Simulation summary

Compound & Symmetry & Case & Theory & Result \\
\hline
orthorhombic BeSnAsP & I2$_1$2$_1$2$_1$ & $\mathrm{Sb_{Sn}}$ center & DD-RSH-CAM & trap level E$_t$ − E$_v$ (+1/0) 1.11 eV; trap depth E$_c$ − E$_t$ (+1/0) 0.29 eV; trap level E$_t$ − E$_v$ (0/−1) 1.38 eV; trap depth E$_c$ − E$_t$ (0/−1) 0.02 eV \\
orthorhombic MgPd$_2$PtO$_6$ & Cmmm & $\mathrm{Pt_{Mg}}$ center & r2SCAN with HSE06 band edges & N$_{unpaired}$ (q = +1) 1; N$_{unpaired}$ (q = 0) 0.00 \\